{"formula": "magnesium mercury zinc telluride MgHg3ZnTe5", "sg": "Cm", "case": "I replacing Te (I_Te) (site 3 of 5), on 1 of 15 sublattice sites", "xc": "DFT-LDA", "remark": "doubtful: it includes the strain energy of another functional's geometry", "substitution energy [eV]": 0.34}
{"formula": "magnesium silicide", "sg": "Fm-3m", "case": "Ga replacing Mg (Ga_Mg), on 1 of 16 sublattice sites", "xc": "DFT (r2SCAN)", "remark": "doubtful", "substitution energy [eV]": 0.87}
{"formula": "NbPt3", "sg": "P21/m", "case": "Cd substituting for Nb (site 2 of 2), 1 in 8", "xc": "DFT (r2SCAN)", "substitution energy [eV]": 1.93}
{"formula": "intermetallic TiCoNiZn", "sg": "F-43m", "case": "Pd replacing Co (Pd_Co), on 1 of 8 sublattice sites", "xc": "DFT (PBEsol)", "substitution energy [eV]": -0.33}
{"formula": "B2 rhodium aluminide", "sg": "Pm-3m", "case": "Pt replacing Rh (Pt_Rh), on 1 of 16 sublattice sites", "xc": "DFT (PBEsol)", "substitution energy [eV]": 0.46}
{"formula": "beryllium zinc telluride BeZn3Te4", "sg": "P-43m", "case": "I replacing Te (I_Te), on 1 of 16 sublattice sites", "xc": "r2SCAN+SOC", "remark": "doubtful: it includes the strain energy of another functional's geometry", "substitution energy [eV]": 1.87}
{"formula": "Ca2Pt4Zn3Sn", "sg": "P-4m2", "case": "In substituting for Zn (5-fold site), 1 in 12", "xc": "hybrid DFT (HSE06)", "remark": "doubtful: it includes the strain energy of another functional's geometry", "substitution energy [eV]": 0.03}
{"formula": "yttrium oxide Y3O", "sg": "R-3c", "case": "P replacing O (P_O), on 1 of 8 sublattice sites", "xc": "SevenNet-0 (machine-learned potential)", "substitution energy [eV]": 3.41}
{"formula": "ST12 germanium", "case": "substitutional Pd (Pd_Ge) (site 1 of 2), on 1 of 48 sublattice sites", "xc": "DFT (r2SCAN)", "substitution energy [eV]": 0.84}
{"formula": "Hf2S", "sg": "P63/mmc", "case": "C substituting for S, 1 in 8", "xc": "TM", "remark": "doubtful: it includes the strain energy of another functional's geometry", "substitution energy [eV]": 2.51}
{"formula": "NiAs-type SnCu", "sg": "P6_3/mmc", "case": "Ag replacing Cu (Ag_Cu), on 1 of 16 sublattice sites", "xc": "r2SCAN+rVV10", "substitution energy [eV]": 0.38}
{"formula": "La4InTe3", "sg": "I4/mmm", "case": "Ga substituting for In, 1 in 4", "xc": "rev-vdW-DF2", "remark": "doubtful: it includes the strain energy of another functional's geometry", "substitution energy [eV]": -0.26}